Compound	System	Method	Remark	Result
Cl-terminated Si(111) (one Cl per surface Si atom)	recoil ejection of Cl from the surface, kick 25° from the outward normal at a random open azimuth to the Cl atom, which has 1 Cl-Si bond to the surface and is outermost, 1.15 nm² cell at 0 K, one trajectory after a recoil of 5.496 eV	r²SCAN molecular dynamics	-	spin moment inside the atomic spheres of the chlorine at 11.62 fs 0.00 Bohr magnetons; spin moment inside the atomic spheres of the chlorine at 23.69 fs 0.00 Bohr magnetons; spin moment inside the atomic spheres of the chlorine at 41.23 fs 0.00 Bohr magnetons; spin moment inside the atomic spheres of the chlorine at 63.87 fs 0.41 Bohr magnetons; spin moment inside the atomic spheres of the chlorine at 89.97 fs 0.47 Bohr magnetons; spin moment inside the atomic spheres of the chlorine at 117.18 fs 0.52 Bohr magnetons
N_O in a-InGaZnO4	oxygen site, original nearest neighbors: Ga 2.02 Å, In 2.11 Å, In 2.16 Å, In 2.29 Å	HSE06 (relaxed in HSE06)	a learned potential made the glass; not checked against measurements, and a related check on crystals missed; one site in one model	energy of the oxygen vacancy filling reaction with half a molecule of N2 (defect charge 0 unfilled and -1 filled, Fermi level at the conduction band minimum, negative if favoured) 0.27 eV; energy of the oxygen vacancy filling reaction with half a molecule of N2 (defect charge +2 unfilled and -1 filled, Fermi level at the conduction band minimum, negative if favoured) 0.83 eV
OH-terminated α-cristobalite SiO2(101) (single silanols, 4.9 OH/nm²)	reaction OH* + BuSH → SBu* + H2O (BuSH = butanethiol), lateral cell area 1.63 nm², under 10 Pa of gas	transition-state theory on ωB97M-V//r²SCAN+rVV10	r2SCAN+rVV10 missed its lab check on sticking probabilities	log10(net TOF / s⁻¹) at 150 °C, without competing reactions -13.7; log10(net TOF / s⁻¹) at 250 °C, without competing reactions -11.4; log10(net TOF / s⁻¹) at 350 °C, without competing reactions -9.8; log10(net TOF / s⁻¹) at 450 °C, without competing reactions -8.7
reaction Mo((CH3)3CN)2(N(CH3)2)2* → Mo(CH3C(CH2)(CH3)N)((CH3)3CN)(N(CH3)2)2* + H* on Mo(110) precovered with 3.4 N(CH3)2 per nm²	surface cell area 1.75 nm²	harmonic transition-state theory on optB88-vdW//rev-vdW-DF2	the same calculation in rev-vdW-DF2 missed its lab check on clean surfaces' barriers; the layer rearranges into a higher form than its reference, and a lower one may exist; may be too fast, as any rise to the separated fragments isn't counted	decadic logarithm of the forward rate coefficient in s⁻¹ at 200 °C -5.7; decadic logarithm of the forward rate coefficient in s⁻¹ at 300 °C -3.9; decadic logarithm of the forward rate coefficient in s⁻¹ at 400 °C -2.6; log10 of the reactive sticking coefficient at 300 °C, neglecting site blocking by the layer -15.5
clean ruthenium (0001) surface	reaction Hf(MeCp)2Me(OMe) → Hf(MeCp)2(OMe)* + Me* (Hf(MeCp)2Me(OMe) = methoxo(methyl)bis(methylcyclopentadienyl)hafnium) at a full inhibitor layer of 3-hexyne (bound by hexyne → C6H9* + ½ H2; 3.2 per nm²), less one molecule per cell,, 1.57 nm² supercell	optB88-vdW//r²SCAN+rVV10	not checked against measurements; a product has no bond to the surface, and might desorb	ΔEr for forming the adsorbed products from the non-interacting reactants 0.14 eV
N-for-O substitution in amorphous Ga-Zn oxide with 1 Ga to every 5 Zn	at the oxygen site with four zinc nearest neighbours at 1.93, 1.95, 1.95 and 2.02 Å prior to defect formation	DFT (r2SCAN)	a learned potential made the glass; not checked against measurements, and a related check on crystals missed; a single hole may be bound too weakly; one site in one model; the holes would rather be in the valence band	(+1/0) CTL below the CBM 1.49 eV; (+1/0) CTL above the VBM -0.20 eV
gas-phase dissociation Ge(vinyl)3 → Ge(vinyl)2 + C2H3	-	ωB97M-V//ωB97X-D3(BJ)	not checked against measurements	bond dissociation energy at 0 K 2.22 eV
amorphous HfO2 film surface with an areal OH density of 6.7/nm²	tetrakis(tert-butoxo)hafnium adsorbed on a full inhibitor layer of (dimethylamino)trimethylsilane (bound by SiMe3(NMe2) + H* → SiC3H9* + C2H7N; 2.5 per nm²), lateral cell area 1.19 nm², under 10 Pa of gas	transition-state theory on r²SCAN+rVV10	not checked against measurements; crowded by its periodic images; one patch of a glass that a learned potential made; with estimated vibrations	log10 of the equilibrium fractional coverage by the intact molecule at 250 °C, ignoring reactions -8.5
intermediate in the gas-phase ligand-exchange reaction HfCl4 + AlI3 → HfCl3I + AlClI2	singlet state, old and new bonds both present	PBE0-D3(BJ)//ωB97X-D3(BJ)	not checked against measurements	enthalpy relative to the separated reactants at 298 K -73.0 kJ/mol
OH⁻-mediated Si–N bond breaking in the Si(NH2)(OH)2-NHSiH3 cluster model of silicon nitride in water	3 added explicit waters, c(etchant) = 1 mol/L, along the associative path	PBE0-D3(BJ)/SMD//B3LYP-D4	this method missed its lab check; in ωB97M-V/SMD it lies below a neighboring minimum, so is no barrier from that side	relative Gibbs energy of TS4 (hydrogen transfer, 25 °C, separated reactants taken as zero) 37.2 kJ/mol; Gibbs energy of the fifth transition state relative to the separated reactants (Si-N breaks and H transfer, 25 °C) 41.8 kJ/mol
Ge(OEt)4 adsorbed on hydroxylated α-Al2O3(0001), with 15.3 bridging OH per nm²	molecular adsorption, coverage 0.73 nm⁻²	r²SCAN+rVV10	-	E_def,surf 0.05 eV; adsorbate strain energy (distortion/interaction analysis) 0.10 eV; adsorbate-surface interaction energy E_int at the adsorbed geometry -1.30 eV; change in nonlocal dispersion energy on adsorption -0.64 eV
an adlayer of NH3 on Al-terminated θ-CuAl2(001)	1.46 nm² cell	harmonic free energies on optB88-vdW//rev-vdW-DF2	not checked against measurements; rough, and ignores reactions	thermodynamic equilibrium coverage (T = 200 °C, p = 10 Pa NH3) 0.0 per nm²; thermodynamic equilibrium coverage (T = 300 °C, p = 10 Pa NH3) 0.0 per nm²; thermodynamic equilibrium coverage (T = 400 °C, p = 10 Pa NH3) 0.0 per nm²
an In vacancy near the interface of amorphous HfO2 on amorphous In3GaZn2O8	3.2 Å into the amorphous In3GaZn2O8 from interface 1	TASK	one site in one model; one charge is only metastable; the glass itself may hold the carrier; includes a wider rearrangement of the stack; a broken-symmetry spin state; the same calculation in HSE06 missed its lab check	ε(+2/+1) − E_VBM, a-In3GaZn2O8 -0.68 eV
the reaction Ta(CH3)3Cl* + AlH(CH3)2Cl* → Ta(CH3)4Cl* + AlH(CH3)Cl* on Al-terminated Al3Ta(110)	-	rev-vdW-DF2	this method missed its lab check; close to its periodic image, so may depend on the cell's size	activation energy Ea (reference: reactants adsorbed separately) 1.95 eV
formation of Ga(CH2)(CH3)2 and CH4 from Ga(CH3)3 and CH3 via gas-phase abstraction	-	PBE0-D3(BJ)//ωB97X-D3(BJ)	the same calculation in ωB97M-V missed its lab check on activation energies	ΔH‡ (298 K, doublet path, vs. separated reactants) 32.6 kJ/mol